DFT results

a fit to the RPA's screening (on r2SCAN's bands) predicts that Bi3InSi6O18 [P3, #143] has a screening parameter μ of 1.34 Å⁻¹.

a fit to the RPA's screening (on r2SCAN's bands) predicts that Sr3Ga2O6 [I4/mmm, #139] has a screening parameter μ of 1.43 Å⁻¹.